As measured, undoped CuGaSSe (I-42d) has an optical gap of 1.92 eV (absorption). PBE+D3(BJ) gives I substituting for S in CuGaSSe (space group Cc) (under +0.75% of biaxial strain in the (001) plane ({001} on the underlying tetragonal axes), 1 in 8) a calculated widest gap near the Fermi level of 0.233 eV and a calculated gap between filled and empty levels of 0.000 eV.
PBE predicts that a neutral Ga monovacancy in a sheet of GaS (36-atom supercell) has a largest spin moment on one atom of 0.140 μB.
LDA predicts that a (11-20)-oriented Ga2NP surface (space group R3m) (film thickness 3.5 Å) has an ionization energy of 5.92 eV.
LDA gives a two-dimensional structure of tetragonal FeTe (space group P4/nmm) (2-layer) a density of states within about 0.2 eV of the Fermi level of 0.794 states/eV per atom, a spin polarisation near the Fermi level of -5.55 % and a largest spin moment on one atom of 1.917 μB.
r2SCAN predicts that a (11-20)-oriented HfZrCN surface (space group R3m) (film thickness 9.8 Å) has a surface energy of 3.32 J/m2.
HSE06@PBE predicts that a (0 0 1)-oriented AlTaO4 surface (space group C2/m) (film thickness 12.3 Å) has an electron affinity of 2.30 eV.
rev-vdW-DF2 predicts that a neutral Se-on-S antisite in WSSe (space group P-6m2) (24-atom cell, from the pure elements) has a formation energy of 0.58 eV.
PBE+D3(BJ) gives a (0 1 0)-oriented ordered Ge0.5Si0.5O2 surface (space group P2_1/c) (film thickness 4.3 Å) (remark: doubtful: it includes the strain energy of another functional's geometry) a surface energy of 1.21 J/m2.
revPBE predicts that a (1 0 0)-oriented Ni2CuSn surface (space group Ama2) (film thickness 8.5 Å) has a calculated band gap of 0.00 eV.
PW91 predicts that a (0 1 0)-oriented Ta2O5 surface (space group Cmmm) (film thickness 13.0 Å) (remark: doubtful: it includes the strain energy of another functional's geometry) has a surface energy of 0.64 J/m2.
r2SCAN predicts that a (0 1 0)-oriented Ta2MoCN2 surface (space group Amm2) (film thickness 13.6 Å) has a work function of 4.48 eV.
r2SCAN predicts that a sheet of SnTe (space group R-3m) (3 layers) has an ionization energy of 4.19 eV.